Relaxed structures from a DFT study of Mn on Ga's site in GaAs (F-43m)

They can include metastable forms, forms that only their symmetry keeps from distorting, and reference structures, such as a clean host or a free molecule. Many lattices were held, and may come from another functional. Learned potentials proposed many of the starting structures, and made any amorphous part.

A supercell with the defect (108 As, 107 Ga and 1 Mn atoms, charge -1, net moment 5 μB), relaxed in HSE06:
216
Lattice="0 0 -17.0037 17.0042 0 0 0 -17.0043 0" pbc="T T T"
Ga 2.839 -14.167 -16.975
Ga 14.164 -2.839 -16.974
As 1.449 -15.556 -15.559
As 7.083 -15.588 -15.588
As 12.765 -15.589 -15.589
As 9.92 -12.754 -15.587
As 15.588 -12.766 -15.59
As 4.267 -12.736 -15.587
As 1.416 -9.92 -15.588
As 7.09 -9.914 -15.585
As 12.754 -9.92 -15.586
As 4.25 -7.084 -15.586
As 9.914 -7.09 -15.585
As 15.588 -7.083 -15.588
As 12.735 -4.268 -15.586
As 1.414 -4.237 -15.589
As 7.084 -4.25 -15.586
As 4.239 -1.414 -15.59
As 9.92 -1.416 -15.588
As 15.552 -1.448 -15.557
Ga 2.837 -16.974 -14.169
Ga 0.032 -14.167 -14.167
Ga 5.668 -14.168 -14.168
Ga 11.345 -14.178 -14.178
Ga 2.837 -11.336 -14.168
Ga 8.504 -11.338 -14.169
Ga 14.178 -11.345 -14.177
Ga 0 -8.502 -14.171
Ga 5.667 -8.5 -14.169
Ga 11.338 -8.504 -14.169
Ga 2.826 -5.659 -14.177
Ga 8.5 -5.667 -14.169
Ga 14.168 -5.668 -14.168
Ga 5.659 -2.826 -14.178
Ga 11.335 -2.836 -14.168
Ga 16.971 -2.837 -14.167
Ga 8.502 0.001 -14.171
Ga 14.166 -0.029 -14.166
As 9.919 -15.586 -12.754
As 15.587 -15.588 -12.766
As 7.087 -12.751 -12.752
As 12.755 -12.755 -12.755
As 4.252 -9.916 -12.751
As 9.92 -9.92 -12.752
As 15.586 -9.92 -12.754
As 1.417 -7.084 -12.754
As 7.084 -7.084 -12.752
As 12.752 -7.087 -12.751
As 9.916 -4.252 -12.751
As 4.248 -4.248 -12.756
As 1.413 -1.415 -12.767
As 7.084 -1.417 -12.754
As 4.267 -15.586 -12.737
As 1.418 -12.736 -12.737
As 15.586 -4.268 -12.736
As 12.735 -1.417 -12.737
Ga 5.676 -17.002 -11.328
Ga 2.836 -14.168 -11.336
Ga 8.504 -14.17 -11.337
Ga 14.178 -14.177 -11.344
Ga 0.002 -11.328 -11.327
Ga 5.668 -11.336 -11.336
Ga 11.34 -11.339 -11.339
Ga 2.834 -8.5 -11.337
Ga 8.502 -8.502 -11.337
Ga 14.17 -8.504 -11.337
Ga 5.664 -5.664 -11.339
Ga 11.336 -5.668 -11.336
Ga 17.002 -5.676 -11.327
Ga 2.825 -2.826 -11.345
Ga 8.5 -2.834 -11.338
Ga 14.168 -2.836 -11.336
Ga 0 0.001 -11.347
Ga 11.328 -0.001 -11.327
As 1.416 -15.587 -9.921
As 7.09 -15.585 -9.914
As 12.754 -15.586 -9.92
As 4.252 -12.751 -9.917
As 9.92 -12.752 -9.92
As 15.587 -12.754 -9.92
As 1.419 -9.914 -9.914
As 7.086 -9.919 -9.918
As 12.752 -9.92 -9.919
As 4.251 -7.084 -9.92
As 9.918 -7.086 -9.918
As 15.585 -7.09 -9.914
As 7.084 -4.251 -9.92
As 12.751 -4.252 -9.917
As 1.417 -4.25 -9.92
As 4.25 -1.417 -9.921
As 9.914 -1.419 -9.915
As 15.587 -1.416 -9.922
Ga 0 -14.172 -8.502
Ga 5.667 -14.17 -8.5
Ga 11.338 -14.17 -8.503
Ga 2.834 -11.337 -8.5
Ga 8.503 -11.337 -8.502
Ga 14.17 -11.338 -8.503
Ga 0 -8.502 -8.501
Ga 5.668 -8.502 -8.502
Ga 11.337 -8.502 -8.502
Ga 2.834 -5.666 -8.504
Ga 8.502 -5.667 -8.502
Ga 14.17 -5.667 -8.5
Ga -0.001 -2.832 -8.503
Ga 5.666 -2.834 -8.504
Ga 11.337 -2.834 -8.501
Ga 2.833 0 -8.502
Ga 8.502 0.001 -8.502
Ga 14.172 0 -8.502
As 4.25 -15.586 -7.085
As 9.915 -15.585 -7.089
As 15.588 -15.588 -7.083
As 1.418 -12.753 -7.085
As 7.084 -12.752 -7.084
As 12.752 -12.752 -7.087
As 4.252 -9.919 -7.084
As 9.919 -9.919 -7.086
As 15.585 -9.915 -7.089
As 1.419 -7.089 -7.09
As 7.086 -7.085 -7.086
As 12.752 -7.084 -7.084
As 4.252 -4.252 -7.088
As 9.92 -4.252 -7.085
As 15.586 -4.25 -7.085
As 1.416 -1.416 -7.084
As 7.09 -1.419 -7.09
As 12.753 -1.417 -7.085
Ga 2.827 -14.177 -5.66
Ga 8.501 -14.17 -5.666
Ga 14.169 -14.169 -5.667
Ga -0.001 -11.328 -5.675
Ga 5.666 -11.339 -5.665
Ga 11.337 -11.336 -5.668
Ga 2.834 -8.504 -5.667
Ga 8.502 -8.502 -5.667
Ga 14.17 -8.501 -5.666
Ga 0.001 -5.677 -5.676
Ga 5.668 -5.668 -5.668
Ga 11.339 -5.665 -5.665
Ga 2.836 -2.836 -5.669
Ga 8.504 -2.834 -5.667
Ga 14.177 -2.827 -5.66
Ga 0 -0.001 -5.656
Ga 5.677 -0.001 -5.677
Ga 11.328 0.002 -5.676
As 7.084 -15.586 -4.251
As 12.738 -15.588 -4.267
As 9.918 -12.752 -4.252
As 15.587 -12.737 -4.267
As 1.418 -9.919 -4.251
As 7.085 -9.92 -4.252
As 12.752 -9.917 -4.252
As 4.253 -7.087 -4.253
As 9.92 -7.084 -4.252
As 15.586 -7.085 -4.25
As 1.417 -4.268 -4.269
As 7.087 -4.253 -4.253
As 4.269 -1.418 -4.269
As 9.919 -1.418 -4.251
As 1.416 -15.589 -4.24
As 4.249 -12.755 -4.249
As 12.755 -4.249 -4.249
As 15.589 -1.417 -4.239
Ga 14.168 -16.975 -2.838
Ga 5.66 -14.177 -2.827
Ga 11.337 -14.169 -2.836
Ga 16.975 -14.169 -2.837
Ga 2.827 -11.344 -2.826
Ga 8.501 -11.337 -2.834
Ga 14.169 -11.337 -2.835
Ga 0 -8.502 -2.832
Ga 5.667 -8.504 -2.834
Ga 11.337 -8.501 -2.834
Ga 2.836 -5.668 -2.836
Ga 8.504 -5.667 -2.834
Ga 14.178 -5.66 -2.827
Ga 0.031 -2.838 -2.837
Ga 5.668 -2.837 -2.836
Ga 11.344 -2.827 -2.827
Ga 2.839 -0.031 -2.839
Ga 8.502 0 -2.833
As 4.239 -15.589 -1.417
As 9.921 -15.588 -1.417
As 15.559 -15.559 -1.447
As 1.415 -12.765 -1.415
As 7.084 -12.754 -1.418
As 12.738 -12.738 -1.417
As 4.251 -9.919 -1.418
As 9.915 -9.915 -1.418
As 15.588 -9.921 -1.416
As 1.416 -7.083 -1.416
As 7.09 -7.09 -1.419
As 12.754 -7.084 -1.418
As 4.267 -4.268 -1.418
As 9.919 -4.251 -1.418
As 15.589 -4.239 -1.415
As 1.449 -1.446 -1.45
As 7.083 -1.416 -1.417
As 12.764 -1.416 -1.416
Ga 8.502 -14.172 0
Ga 14.168 -14.169 -0.03
Ga 0.001 -11.347 0
Ga 5.677 -11.328 0.002
Ga 11.329 -11.329 -0.002
Ga 2.833 -8.502 0.001
Ga 8.503 -8.502 0
Ga 14.172 -8.503 0
Ga 0 -5.657 0
Ga 5.677 -5.676 -0.001
Ga 11.327 -5.677 0.001
Ga 2.837 -2.837 -0.031
Ga 8.502 -2.833 0
Mn 0 -0.002 0.002
Ga 5.657 0 -0.001
Ga 11.347 -0.001 0
